Simulation summary

Task: estimate the LAK on r²SCAN geometries result for a Zn atom (bonded to 4 O; 3.95 Å from the defect) at an O vacancy holding two H (charge +2; as one H on metal and a hydroxyl; the missing O was bonded to 2 Ga and 1 Zn; nearest metals Zn at 1.7 Å, Ga at 1.8 Å, Ga at 3.0 Å, Ga at 3.1 Å and Ga at 3.6 Å) in amorphous GaZnO_x (Ga/Zn = 1/1) (remark: such values missed their lab check; a learned potential made the glass; includes a lasting rearrangement of the glass).
Answer: ⁶⁷Zn NMR quadrupolar coupling parameter C_Q 22.2 MHz

Q: What does harmonic transition-state theory on optB88-vdW//rev-vdW-DF2 give for the reaction BH3* → BH2* + H* on Mo(321) precovered with 3.0 (CH3)3CN per nm² (1.67 nm² cell) (remark: the same calculation in rev-vdW-DF2 missed its lab check on clean surfaces' barriers; the layer rearranges into a lower form than its reference; the layer has a lower arrangement that the search missed; counts from the reactant's rearranged layer; the search may have missed a lower arrangement of the layer)?
A: The log10 of the forward rate coefficient in s⁻¹ at 200 °C is 13.0, the log10 of the forward rate coefficient in s⁻¹ at 300 °C is 13.1, the log10 of the forward rate coefficient in s⁻¹ at 400 °C is 13.1 and the 300 °C reverse rate constant per site at unit coverages, log10(k/s⁻¹) is 6.6.

Q: What does harmonic transition-state theory on optB88-vdW//rev-vdW-DF2 give for the reaction Al(Me-amd)I* → AlI* + Me-amd* on Al-terminated Ni2Al3(10-11) (Me-amd: N,N'-dimethylacetamidinate) (remark: the same calculation in rev-vdW-DF2 missed its lab check on barriers)?
A: The log10 of the forward rate coefficient in s⁻¹ at 200 °C is 5.3, the log10 of the forward rate coefficient in s⁻¹ at 300 °C is 6.9, the log10 of the forward rate coefficient in s⁻¹ at 400 °C is 7.9 and the 300 °C reverse rate constant per site at unit coverages, log10(k/s⁻¹) is 6.3.

Q: What does LAK on r²SCAN geometries give for an In atom (bonded to 6 O; 3.90 Å from the defect) at interstitial H (charge -1; as H on metal; nearest metals Zn at 1.7 Å, In at 1.9 Å, Zn at 2.2 Å, In at 2.5 Å and Zn at 2.9 Å) in amorphous In-Zn oxide (In:Zn = 1:3) (remark: such values missed their lab check, which had only other elements; a learned potential made the glass; usually not the lowest form at this charge)?
A: The ¹¹⁵In quadrupolar coupling constant C_Q is -212 MHz.

Q: What does r²SCAN+rVV10 give for the La2O3 (0001) facet (hexagonal phase, hydroxylated with OH, rearranged) after an areal HCl uptake of 3.3 nm⁻² (1.20 nm² slab cell) (remark: a rebuilt layer, which a real surface needn't reach; from a provisional projection)?
A: The ICOHP(Cl-La), mean for added Cl bonded to 3 La is -2.15 eV and the ICOBI bond index of the Cl–La bonds, averaged over added Cl with La coordination number 3 is 0.33.

Q: What does HSE06 give for hafnium-site tantalum complexed with hafnium-site strontium in ferroelectric orthorhombic hafnium(IV) oxide (charge-state-specific ground-state geometry) (remark: not checked against measurements)?
A: The relaxation volume in charge state -2 with the Fermi level at the valence band maximum is 13.4 Å³ and the V_rel (q = -2, EF = CBM) is 10.6 Å³.

Q: What does LDA give for a parallel bilayer of GaSe-type GaTe sliding from AbbA BccB to AbbA CaaC stacking (sites lettered from the bottom, anions in capitals) (remark: not checked against measurements)?
A: The lattice parameter fixed to that of the isolated monolayer is 4.012 Å, the change in the electrostatic potential discontinuity, top-side minus bottom-side vacuum is 121.1 mV, the half the magnitude of the change in 2D out-of-plane polarization on switching is 0.536 pC/m, the sliding energy barrier is 22.21 meV per unit cell, the interlayer sliding barrier per unit area is 1.593 meV/Å^2 and the maximum shear stress along the interlayer sliding path is 351 MPa.

Task: estimate the r²SCAN on r²SCAN+rVV10 geometries result for a C atom (bonded to 3 C and Ru; C-C 1.41 to 1.49 Å, C-Ru 2.28 Å) of intact adsorbed (2,4-dimethylpentadienyl)(ethylcyclopentadienyl)ruthenium on clean RuAl(110) surface (areal coverage of 1.00 per square nanometer) (remark: partly dissociated, with a bond stretched by over 18%).
Answer: Bader atomic charge q(C) in the electronic ground state -0.08 e, Bader charge on C in the core-hole state, including the charge of the hole -1.22 e and screening electrons gained by the adsorbate with the core hole (Bader count, which overstates charge transfer) 0.87

Q: What does binary-encounter-Bethe (BEB) theory on G0W0 levels//ωB97X-D3(BJ) give for gaseous Si(SiMe3)F3 (name: trifluoro(trimethylsilyl)silane) (remark: not checked against measurements)?
A: The total electron-impact ionization cross section at 12 eV is 0.201 Å², the total electron-impact ionization cross section at 15 eV is 1.26 Å², the total electron-impact ionization cross section at 20 eV is 4.95 Å², the total electron-impact ionization cross section at 30 eV is 11.0 Å², the total electron-impact ionization cross section at 50 eV is 16.3 Å² and the total electron-impact ionization cross section at 70 eV is 17.8 Å².

Q: What does r2SCAN give for zirconium-site scandium complexed with oxygen-site chlorine in m-zirconium(IV) oxide (charge-state-specific ground-state geometry) (remark: not checked against measurements)?
A: The lowest principal elastic dipole moment at charge 0 (positive sign: defect expands the lattice) is -2.3 eV, the intermediate eigenvalue of the elastic dipole tensor in charge state 0 (positive for lattice expansion) is 7.1 eV and the largest eigenvalue of the defect force-dipole tensor at charge 0 (positive when the defect expands the lattice) is 18.3 eV.

Q: What does rev-vdW-DF2 give for SiH3SiH2(ads) → SiH3(ads) + SiH2(ads) on Mo5Si3(110) with Si termination (remark: this method missed its lab check)?
A: The intrinsic activation energy of the surface step, from the adsorbed reactant is 0.34 eV.

Task: estimate the DD-PBE0 + transition-state theory with r²SCAN prefactors result for H_i in a-In-Al-Zn-O (In:Al:Zn = 3:1:2) (154-atom supercell, sample 1) (remark: a learned potential made the glass; the activation energy is too high, to judge by measurements on In-Ga-Zn oxides).
Answer: activation energy of the defect's diffusivity at charge +1, 100 to 400 °C 1.28 eV and log10 of the Arrhenius prefactor of the diffusivity in cm²/s for charge +1 between 100 and 400 °C -1.3

Task: estimate the r²SCAN on r²SCAN+rVV10 geometries result for an F atom (in F5W; bonded to W; F-W 1.83 Å; one of 3 alike) of the adsorbed product of the step WF6 → WF5* + F* on clean GaN(10-10) surface (areal coverage of 1.01 per square nanometer) (remark: the product may have lower forms).
Answer: Bader atomic charge q(F) in the electronic ground state -0.57 e and range (max − min) of F 1s shifts over like atoms in the initial-state approximation 0.73 eV

Task: estimate the HSE06 result for V_O defect in the interface region of SiO2 on GaN(1-100) (a-SiO2, distance to interface 1: 3.9 Å, site coordination: 2 Si, EF = E_VBM(GaN), reference: O2 molecule) (remark: one site in one model; not checked against measurements).
Answer: E_f (q = +2) 3.13 eV, E_f (q = +1) 4.62 eV and E_f (q = 0) 4.99 eV

Task: estimate the HSE06 result for Ca on Al's site next to Ge on Al's site in α-Al2O3 (space group R-3c) (charge -1, spin 1/2, about C3 symmetry, nucleus: O with 4 Al at 1.82 to 2.00 Å, 4.23 Å from the atom with the most spin, mean of 3 alike) (remark: this charge is never the stable one).
Answer: ¹⁷O A_iso -5.98 MHz, electron–nuclear dipolar coupling constant T for ¹⁷O (A∥ = A_iso + 2T) -0.77 MHz, ¹⁷O quadrupole coupling constant 2.18 MHz, quadrupolar asymmetry parameter ηQ 0.75, spin-up minus spin-down electron count in the atom's Voronoi cell 0.005 electrons and net s-electron spin within the atom's projector augmented-wave sphere 0.001 electrons

Q: What does r²SCAN-D4//ωB97X-D3(BJ) give for the gas-phase conversion of RhF6 to Rh(HCOO)F5 via protonolysis by HCOOH with release of HF (remark: the same calculation in ωB97M-V missed its lab check on activation energies)?
A: The enthalpy of TS 3 of 3 at 298 K relative to the separated reactants, quartet surface is 67.4 kJ/mol.

Task: estimate the PBE0-D3(BJ)//ωB97X-D3(BJ) result for the exchange reaction SiH(OCH3)3(g) + SiH4(g) → SiH2(OCH3)2(g) + SiH3OCH3(g) (remark: not checked against measurements).
Answer: molar reaction enthalpy ΔrH at T = 298 K 35.5 kJ/mol

Q: What does ωB97M-V/SMD//B3LYP-D4 give for the aqueous cleavage of the Si-O bond of Si(NH2)2(OH)-OSiH3 (a cluster model of silicon oxynitride) by HO2⁻ (keeping its O-O bond) (with 3 extra explicit water molecules and 1 M etchant, via an associative route) (remark: this method missed its lab check; probably overstates the barrier, as another protonated group would leave first)?
A: The ΔG‡ component at 25 °C from the electronic energy in vacuum is 15.4 kJ/mol, the continuum solvation contribution to ΔG‡ at 25 °C is 49.7 kJ/mol, the ΔZPVE term in ΔG‡ (25 °C) is -5.5 kJ/mol, the thermal enthalpy component of the free energy barrier at 25 °C is -1.1 kJ/mol and the ΔG‡ − ΔH‡ at 25 °C (entropic term, −TΔS‡) is 1.5 kJ/mol.

Q: What does DD-r²SCAN + one-dimensional multiphonon theory with HSE06 coupling give for Hf on Si's site next to a vacancy of N in β-Si3N4 (space group P63/m) (on the N site with 3 Si neighbours at a mean 1.73 Å, net spin 0 μB at charge +1 and 1 μB at charge 0) (remark: other routes probably dominate; such values missed their lab check badly, and real capture can be far faster)?
A: The direct non-radiative multiphonon capture cross-section for holes at 300 K, defect initially in charge state 0 is 1.2e-23 cm².

Task: estimate the HSE06 result for a Si vacancy defect near the (001) Si/HfO2 interface (in Si, d = 1.7 Å from interface 1 (top Si(001) face/HfO2), site CN = 4 (Si)) (remark: one site in one model; the defect moves or rebonds away from this site; includes a wider rearrangement of the stack; not converged with the cell's size; this method missed its lab check; includes rebonding).
Answer: unrelaxed charge transition level (0 → +1, initial-state geometry) with respect to the valence band top of Si -0.01 eV, E(q = +1, geometry of q = 0) − E(q = +1, relaxed geometry) 0.14 eV and mass-weighted displacement ΔQ between charge states +1 and 0 28.9 amu^½ Å

Q: What does RPBE on r²SCAN+rVV10 geometries give for a capacitor at V = 0 (film: wurtzite Al0.67Sc0.33N (0001), both electrodes: TiN (111) with Ti termination) (8 cation planes thick, ordered alloy with zigzag chains of the rarer cation, rock-salt TiN strained to fit the film, single domain, with Y in place of all the outermost cations at its top interface, at the bottom electrode) (remark: the same calculation in r2SCAN+rVV10 missed its lab check; the electrode is strained by up to 5.6%; an interface reacted; carriers spilled into the film in r2SCAN+rVV10, so barriers and fields reflect a pinned band edge, not the interface; includes any change in the interface's bonding)?
A: The change in electron Schottky barrier height on polarization reversal (P away from minus toward the electrode) is -1.10 eV.

Q: What does r²SCAN on HSE06 geometries give for Ca on Ga's site next to Sn on Ga's site in beta-Ga2O3 (space group C2/m) (charge +1, spin 1/2, on the Ga site with 6 O at a mean 2.00 Å and the Ga site with 6 O at a mean 2.00 Å, about C1 symmetry, nucleus: O with 3 Ga at 1.84 to 1.97 Å, 2.78 Å from the atom with the most spin)?
A: The ¹⁷O quadrupole coupling constant is 3.31 MHz and the spin-up minus spin-down electron count in the atom's Voronoi cell is 0.109 electrons.

Task: estimate the PBEsol result for Hf0.5Zr0.5O2 in the polar orthorhombic Pca2_1 phase ((101) film, -3% biaxial strain, Hf16Zr16O64 SQS cell, homogeneous polarization switching via Pbcm with O crossing the cation planes) (remark: the same calculation in r2SCAN+rVV10 missed its lab check; real films switch at far lower fields).
Answer: intrinsic coercive field from the maximum slope of the switching path, forward 13.2 MV/cm and theoretical intrinsic coercivity from the steepest slope of the polarization-reversal path, backward 13.4 MV/cm

Q: What does r²SCAN on r²SCAN+rVV10 geometries give for a Cl atom (bonded to Si of the surface; one of 2 alike) of reacted Cl2 (split into 2 × Cl (on Si)) on bare Si0.5Ge0.5(100), with buckled dimers (p(2×2)) (coverage 0.82 per nm²) (remark: one random arrangement of the alloy; other products may be lower)?
A: The Bader atomic charge q(Cl) in the electronic ground state is -0.77 e, the Bader charge on Cl in the core-hole state, including the charge of the hole is -0.03 e, the screening electrons gained by the adsorbate with the core hole (Bader count, which overstates charge transfer) is 0.25 and the range (max − min) of Cl 2p3/2 shifts over like atoms in the initial-state approximation is 0.33 eV.